Rb2AgTaS4 (Fddd, No. 70) by the Bethe-Salpeter equation (on r²SCAN's bands) → first bright exciton's total oscillator strength 0.28 per nm³, exciton singlet–triplet splitting 239.8 meV, lowest bright exciton oscillator strength for optimally polarised light 0.8 per nm³, lowest singlet exciton binding energy from the Bethe–Salpeter equation 1.061 eV, energy separation from S1 to the first bright excitonic state 474 meV, E(first non-dark singlet) − E(S1) 0.000 meV
(NH4)3Si4H8Cl3 (P2, No. 3) by the Bethe-Salpeter equation (on r²SCAN's bands) → first bright exciton's total oscillator strength 4.40 per nm³, exciton singlet–triplet splitting 236.8 meV, lowest bright exciton oscillator strength for optimally polarised light 13.2 per nm³, lowest singlet exciton binding energy from the Bethe–Salpeter equation 0.791 eV, energy separation from S1 to the first bright excitonic state 64 meV, E(first non-dark singlet) − E(S1) 0.000 meV